First-principles data

Formula & Symmetry & Functional & Remark & Photon energy at which absorption reaches 1 per μm [eV] \\
\hline
LiYSe2 & P3m1 & r²SCAN+rVV10 with independent particles and HSE06's gap, where absorption reaches 1 per μm & by direct transitions alone, 2.24 eV above the indirect gap & 3.31 \\
ordered Mg0.5Cd0.5SiSe3 & No. 5 & r²SCAN with independent particles and HSE06's gap, where absorption reaches 1 per μm & by direct transitions alone, 0.27 eV above the indirect gap & 3.46 \\
Mg2SBr2 & No. 164 & an independent-particle absorption spectrum (r²SCAN+rVV10, shifted to HSE06's gap) & by direct transitions alone, 0.30 eV above the indirect gap & 5.25 \\
AuKS2 & No. 127 & r²SCAN+rVV10 with independent particles and HSE06's gap, where absorption reaches 1 per μm & by direct transitions alone, 0.61 eV above the indirect gap & 2.59 \\